Calculated properties

At the DFT-PBEsol level, CsIrS2 (P-3m1) (remark: doubtful) shows an electron effective mass of 0.64 m_e.